Task: estimate the HSE result for gasparite-(La) (lanthanum arsenate).
Answer: E_form -2.49 eV atom⁻¹
As measured, it has a formation enthalpy of -1556.9 kJ/mol (298 K).

Task: estimate the HSE result for MgCrVO4 (Imma, #74).
Answer: E_form -2.69 eV atom⁻¹

Q: What does r²SCAN give for La2InGa2 (Cmmm)?
A: The E_form is -0.73 eV atom⁻¹.

Q: What does r2SCAN+rVV10 give for MgAl2S4 (I-4)?
A: The E_form is -1.39 eV atom⁻¹.

Q: What does r²SCAN give for lithium hexahydridoplatinate(IV) (Fm-3m, #225)?
A: The E_form is -0.42 eV atom⁻¹.

Q: What does r2SCAN+rVV10 give for Ho2GeCl2 (P-3m1)?
A: The E_form is -1.95 eV atom⁻¹.

Q: What does r²SCAN give for Zn2SnS4 (I-4, #82)?
A: The E_form is -0.73 eV atom⁻¹.

Q: What does r²SCAN give for MnFeGa2 (Pmmm)?
A: The E_form is -0.17 eV atom⁻¹.